Computed values

compound; space group; case; method; remark; formation energy [eV per atom]
tetragonal K2Li2OI2; No. 139; -; DFT-PBEsol; -; -1.45
rhombohedral ordered In0.5Ga0.5As0.5Sb0.5; No. 160; -; PBE+D3; doubtful: it includes the strain energy of another functional's geometry; -0.14
monoclinic ordered IrGe0.25Si0.75; No. 6; -; DFT-PBEsol; -; -0.61
Ni2Fe2N; P4/mmm; -; DFT-PBE; doubtful: it includes the strain energy of another functional's geometry; -0.04
tetragonal TiVCu3Pb3; No. 99; -; DFT-PBE; doubtful: it includes the strain energy of another functional's geometry; 0.34
ReSSe; P-3m1; -; PBE+D3(BJ); -; -0.27
monoclinic GaInO3; No. 8; -; DFT-PBEsol; -; -1.73
hexagonal ordered WS1.5Se0.5; No. 187; P-6m2-ordered, unlike-pair fraction 20%; rev-vdW-DF2; doubtful: it includes the strain energy of another functional's geometry; -0.91
Cs2Sn2Br3I3; Pmmm; -; SCAN; doubtful: it includes the strain energy of another functional's geometry; -1.28
rhombohedral Zr5C3Si2; No. 166; -; DFT-PBE; doubtful: it includes the strain energy of another functional's geometry; -0.84
trigonal HfSnS4; No. 164; -; PBE+rVV10L; doubtful: it includes the strain energy of another functional's geometry; -1.05
tetragonal VSiC2; No. 115; -; DFT-PBE; -; 0.13
CsInNb2O7; P4/mmm; -; DFT-PBE; doubtful: it includes the strain energy of another functional's geometry; -2.08
orthorhombic ordered BaZr0.5Ti0.5O3; No. 38; -; DFT-PBEsol; -; -3.28
rhombohedral Zr6NbN7; No. 166; -; AM05; doubtful: it includes the strain energy of another functional's geometry; -1.95
Zr2SiPb; Pmn21; -; PET-MAD-S 1.6 (machine-learned potential); -; -0.48
tetragonal BaSrTiSnO6; No. 129; -; DFT-PBE; -; -2.65
InCuS; Cmme; -; DFT (r2SCAN); doubtful: it includes the strain energy of another functional's geometry; -0.10
rhombohedral Fe3ZnMn4O12; No. 148; -; PBE+U; -; -1.68
tetragonal Ta2Nb3CN4; No. 139; -; DFT (r2SCAN); doubtful: it includes the strain energy of another functional's geometry; -1.00
monoclinic ordered Hf0.5Zr0.5N; No. 5; -; LAK; doubtful: it includes the strain energy of another functional's geometry; -1.82
monoclinic Hf8C3N3; No. 8; Cm-ordered, unlike-pair fraction 50%; SevenNet-0 (machine-learned potential); -; -1.21
1T-SnSSe; -; -; PET-MAD-S 1.6+D3(BJ) (machine-learned potential); -; -0.51
HfZrTiN3; P3m1; -; DFT-PBE; doubtful: it includes the strain energy of another functional's geometry; -1.90